{"compound": "TiRe", "system": "(010)-cut slab, about 9 Å thick ({110} on the underlying cubic axes), with Al for the outermost Ti", "method": "RPBE", "work function Φ [eV]": 4.31}